formula & case & functional & remark & result \\
\hline
HfO$_{2}$:(Gd,F) in the polar Pca2₁ phase, 12.5% cation-site Gd and 6.25% anion-site F & stress-free boundary conditions, one quasirandom Hf$_{28}$Gd$_{4}$O$_{60}$F$_{4}$ simulation cell, whole-cell polarization switching that swaps polar and spacer layers & LDA & not checked against measurements & end-point energy difference of the switching path (final minus initial) at fixed dopant arrangement 74.6 meV per formula unit; spontaneous polarisation along c, taken as half the switched charge 51.3 μC cm⁻² \\
clean hexagonal La$_{2}$O$_{3}$(0001) & gain peak (mostly the rock of CH3 bonded to N; the lower in wavenumber of 2 such) in the infrared difference spectrum (after less before, reacting groups only, field normal to the surface, 20 cm-1 line width) of the step SiMe3(NMe2) → SiMe3* + NMe2*, A$_{cell}$ = 1.2 nm² & r2SCAN+rVV10 & such values missed their lab check in r2SCAN+rVV10; the product may have lower forms & harmonic frequency ω 1135 1/cm \\
single Sn adatom on the Au(111) surface & - & transition-state theory on r2SCAN+rVV10 & this method missed its lab check on barriers; only a scale, as the barrier is under 3 kT & single-path hopping rate in the most favorable direction at 250 °C 1.2e+11 s⁻¹; single-path hopping rate in the most favorable direction at 400 °C 2.1e+11 s⁻¹ \\
O diffusion along the Σ11 (113)[1-10] symmetric tilt grain boundary in bcc Mo & - & PBEsol & the same calculation in r2SCAN missed its lab check & activation energy Q for diffusion parallel to [1$\bar{1}$0], incl. any defect formation 0.65 eV; activation energy Q for diffusion parallel to [33$\bar{2}$], incl. any defect formation 2.80 eV \\
[Fe(C$_{5}$H$_{11}$NO$_{2}$S)(OH)(H$_{2}$O)$_{4}$]2+ in water & octahedral, sextet, ligand bound by 1 carboxyl O, protonated at amine N; ligand, in any protonation state: L-methioninate & B3LYP-D4/C-PCM with no outer waters & - & Fe–O(carboxyl) distance 2.052 angstrom; r(Fe-OH) 1.835 angstrom; shortest Fe–O(water) distance 2.077 angstrom; longest Fe–O(H2O) bond 2.130 angstrom \\
the gas-phase protolysis W(NH2)Cl4 + NH3 → W(NH2)2Cl3 + HCl & - & transition-state theory with Eckart tunneling on PBE0-D3(BJ)//ωB97X-D3(BJ) & the same calculation in ωB97M-V missed its lab check on rates; strong spin-orbit coupling is left out & log₁₀[k$_{∞}$(100 °C)/(cm³ molec⁻¹ s⁻¹)] -17.3; log₁₀[k$_{∞}$(200 °C)/(cm³ molec⁻¹ s⁻¹)] -16.5; log₁₀[k$_{∞}$(300 °C)/(cm³ molec⁻¹ s⁻¹)] -15.9; log₁₀[k$_{∞}$(400 °C)/(cm³ molec⁻¹ s⁻¹)] -15.5 \\
an antiparallel bilayer of MoGe2N4 midway between AbBcBbA BaAcAaB and AbBcBbA CbBaBbC stacking & sites lettered from the bottom, anions in capitals & LDA & not checked against measurements & energy relative to AbBcBbA BaAcAaB stacking 39.00 meV per unit cell; interlayer spacing d (between the facing atomic planes) 2.973 angstrom \\
dissociation of adsorbed AlH(CH$_{3}$) into adsorbed Al(CH$_{3}$) and H on the Al/Ru-terminated RuAl(110) surface & - & r2SCAN+rVV10//rev-vdW-DF2 & this method puts whole depositions too far uphill; the slab's lower magnetic state isn't used & ΔE$_{r}$ (each adsorbed species calculated separately) 0.07 eV \\
GaMe3 adsorbed on AlN(0001), with three F for every four top Al atoms & molecular adsorbate, areal density 1.00 nm⁻² & HSE06-D3//r2SCAN+rVV10 & not checked against measurements; the slab has an unscreened polarization field; at best metastable, as a reacted form is lower in r2SCAN+rVV10; a bond of the surface opens & adsorption energy, defined as E(adsorbate/surface) − E(surface) − E(free adsorbate) -2.53 eV \\
TiN(100) (clean surface) & P atom (in C4H10O3P; bonded to 3 O and C) of reacted BuPO3H2 (split into C4H10O3P (on Ti) and H (on Ti)), 0.56 nm⁻² coverage & r2SCAN ΔSCF on r2SCAN+rVV10 geometries & its lab check passed, but had no case like this; other products may be lower; the hole is probably overscreened in this small cell & P 2p3/2 binding energy (referenced to the Fermi level, calibrated to one measured line) 133.57 eV \\
monoclinic Hf$_{0.5}$Zr$_{0.5}$O$_{2}$, space group P21/c, with Ge on 3.12% and Ce on 3.12% of cation sites & fully relaxed Hf$_{15}$Zr$_{15}$GeCeO$_{64}$ supercell, one special quasi-random structure & PBEsol & - & mean static relative permittivity at constant strain 19.9; smallest principal component of the clamped static dielectric tensor 16.7; ε$_{2}$^S (static, ε$_{1}$^S ≤ ε$_{2}$^S ≤ ε$_{3}$^S, principal values) 20.3; highest principal static relative permittivity at constant strain 22.7 \\
amorphous Ta3N5 & reaction Ta-N + H2 → Ta-H + H-N of one molecule with one Ta-N bond, at one 2.2 Å bond picked for a low transition state and for a low product, with the attacked Ta bonded to 6 N, and the leaving N to 3 Ta at angles of 94° and 172° to the bond & r2SCAN on r2SCAN+rVV10 geometries & not checked against measurements; a learned potential made the glass; the search is unsure in glasses with a metal & relative energy ΔE of the reactant complex (free gas + empty glass = 0) 0.59 eV \\
gas-phase conversion of NbCl$_{2}$F$_{3}$ to NbCl$_{3}$F$_{2}$ via protonolysis by HCl with release of HF & - & ωB97X-D3(BJ) & - & 298 K reaction entropy at 1 bar -12.7 J/(mol K); reaction zero-point energy change ΔE$_{ZPE}$ 4.1 kJ mol⁻¹ \\
reaction Si3H8* → SiH3SiH2* + SiH3* on Si-terminated IrSi(011) (axes b < a < c) precovered with 4.4 PF3 per nm² & lateral cell area: 1.57 nm² & RPBE//rev-vdW-DF2 & further bonds break past the saddle & apparent activation energy relative to the gas-phase reactant 3.29 eV \\
amorphous Ga-Zn oxide (Ga:Zn = 1:1) & Ga atom (bonded to 4 O at 1.80 to 1.95 Å), defect-free, quenched sample 8 & r2SCAN with semicore states & such values missed their lab check; a learned potential made the glass & NQCC C_Q for Ga-71 -22.6 MHz \\
amorphous Ni$_{48}$Al$_{12}$N$_{40}$ (a-Ni$_{48}$Al$_{12}$N$_{40}$) & melt-quench amorphous model, starting magnetic order ferromagnetic & PBEsol & some light atoms bonded to each other; partly a metal with trapped N2 molecules; its elements have begun to separate, so it may depend on the cell's size; not fully relaxed; a learned potential made the glass & mean site moment size 0.00 μB; largest local magnetic moment magnitude 0.08 μB \\
amorphous InGaZnO4 with 6.9 OH per nm² & band of the bend of OH bonded to Ga and In (mixed with the bend of NH bonded to C and Si; the lower in wavenumber of 2 such; one mode per cell) at the reacting site before the step O-H* + O-SiH2(NHtBu)* → (O)2SiH2* + tBuNH2 (earlier: SiH2(NHtBu)2 binds at O-H and loses NHtBu as tBuNH2), 1.2 nm² cell & PBEsol & such values missed their lab check in r2SCAN+rVV10; one small patch, and a learned potential made the glass & harmonic frequency ω 682 1/cm \\
gaseous Rh(iPr-amd) & name: (N,N'-diisopropylacetamidinato)rhodium & G0W0@ωB97X-D3(BJ)//ωB97X-D3(BJ) & not checked against measurements; a ground state's spin is unsure; spin-contaminated & ionisation energy of occupied level 19, counted from the highest, degenerate levels grouped 15.9 eV; ionisation energy of occupied level 20, counted from the highest, degenerate levels grouped 16.5 eV; ionisation energy of occupied level 21, counted from the highest, degenerate levels grouped 17.2 eV; ionisation energy of occupied level 22, counted from the highest, degenerate levels grouped 18.6 eV; ionisation energy of occupied level 23, counted from the highest, degenerate levels grouped 20.0 eV; ionisation energy of occupied level 24, counted from the highest, degenerate levels grouped 22.2 eV \\
the transition state in the aqueous cleavage of the Sn-O bond of SnF3-OSi(OH)3 (a cluster model of a silicate of Sn) by water & 3 further explicit waters, in pure water, hydrolysis; at this point: Sn-O breaks & B3LYP-D4/C-PCM & - & distance between the central Sn and the leaving O 2.575 angstrom; imaginary frequency magnitude 82 1/cm \\
interstitial O in amorphous In-Ga-Zn oxide (In:Ga:Zn = 2:3:1) & at a site where it rests at charge 0 as a peroxide ion, with O bonded to Ga at 1.90 Å, In at 2.16 Å, and O bonded to Ga at 1.94 Å, Zn at 2.18 Å, Fermi level at the conduction band minimum, against ½O2 & HSE06 & a learned potential made the glass; not checked against measurements, and a related check on crystals missed; one site in one model & defect formation energy E^f[X^q] for q = 0 0.95 eV \\
bare (100)-oriented ZrN surface & ordered monolayer of the carboxylic acid C7H6O2 (R-COOH → RCOO* + ½ H2, R = phenyl) & rev-vdW-DF2 & this kind of calculation missed its lab check & coverage Γ of lowest E per molecule (tested at 3.18, 3.82 and 4.77) 4.77 molecules/nm² \\
single Ar atom inserted into amorphous Ta$_{36}$Si$_{14}$N$_{50}$ & in one cell, at the highest saddle of the easiest endless path, with nearby atoms N 2.45, N 2.46, Ta 2.52, N 2.54, N 2.56, Ta 2.58, Ta 2.64, Ta 3.09 Å away, without zero-point energy & RPBE on rescaled r2SCAN geometries & not checked against measurements; the glass itself settled at a site, which makes this unsure; the chain of hops may not join up in DFT; for H in metallic glasses such barriers are mostly above the measured ones; a learned potential made the glass & diffusion barrier 4.74 eV \\
vapor-phase SiCl$_{2}$ insertion into a bond of IrH(CO)$_{4}$ producing Ir(SiHCl$_{2}$)(CO)$_{4}$ & - & ωB97X-D3(BJ) & - & internuclear separation of the reacting Ir–H bond in the first reactant 1.62 angstrom; MBO(Ir–H) for the reacting bond in the first reactant 0.76; first reactant's Hirshfeld charge on iridium -0.02 e \\
amorphous phase of In-Ga-Zn-O with 5:1:6 cation stoichiometry & O atom (bonded to 1 In and 3 Zn; 3.40 Å from the defect) at an O vacancy holding two H (charge +2; as one H on metal and a hydroxyl; the missing O was bonded to 1 In and 2 Zn; nearest metals Zn at 1.9 Å, Zn at 2.0 Å, In at 2.2 Å, Zn at 2.7 Å and Zn at 3.1 Å) & r2SCAN & such values missed their lab check; a learned potential made the glass & ¹⁷O C_Q 2.08 MHz; η (EFG) 0.29 \\